tetragonal AlAg₃Cu₂Co₂ [P4mm, no. 99] | BEEF-vdW (remark: doubtful: it includes the strain energy of another functional's geometry) | ΔHf: 0.1 eV atom⁻¹
tetragonal AlCuNi [I4mm, no. 107] | MACE-MPA-0 (machine-learned potential) | elastic constant C44: 101.8 GPa | VRH Poisson's ratio: 0.381
cubic AlRhIrMg [F4̄3m, no. 216], (110) facet, film 10.7 angstroms in thickness | LDA (remark: doubtful) | DOS near EF (about ±0.2 eV): 0.466 states/eV per atom
tetragonal AlFeMn [P4/nmm, no. 129] | rev-vdW-DF2 | DOS near EF (about ±0.2 eV): 1.034 states/eV per atom | spin polarisation of the electronic states near the Fermi level: 33.18 % | maximum spin magnetic moment on a single atom: 1.684 μB
monoclinic TiZrHfS₆ [Cm, no. 8], ultrathin sheet, N = 2 layers | r2SCAN+rVV10 | ionisation energy: 6.5 eV
rhombohedral Al₅GaInP₇ [R3m, no. 160], neutral P vacancy (VP) (site 4 of 7), 42-atom supercell | PBEsol (remark: doubtful: the moment doesn't fit the electron count, so bands are partly filled on this k-mesh) | total spin magnetic moment of the cell: 0.875 μB | maximum spin magnetic moment on a single atom: 0.079 μB
HfNb4MoN6 [R3] | PBEsol | ΔHf: -1.3 eV atom⁻¹
LaNi4B [P6/mmm] | HSE12s | DOS near EF (about ±0.4 eV): 0.340 states/eV per atom